DFT results

Compound  Case  Functional  Remark  Average length of the stretching bonds [Å]
SiO2(101) (α-cristobalite, 4.9 single silanols/nm²)  band of the O-H stretch of weakly hydrogen-bonded OH bonded to Si (the lower in wavenumber of 2 such; 2 modes per cell) at the reacting site after the step O-H* + RuCpEt(CO)2 → O-Ru(C5H5)(CO)2* + C2H6, in-plane cell area of 1.6 nm²  rev-vdW-DF2  the product may have lower forms  0.977